DFT results

bare Co(0001) surface, ordered monolayer of the phosphonic acid C12H27O3P (R-PO(OH)2 → RPO3H* + ½ H2, R = dodecyl), surface density 3.17 molecules per nm², 1 in each cell
functional: BEEF-vdW on rev-vdW-DF2 geometries
remark: not checked against measurements; uncertain by about 0.2 μB
change in the ferromagnetic slab's spin magnetic moment on monolayer formation: 0.1 μB per molecule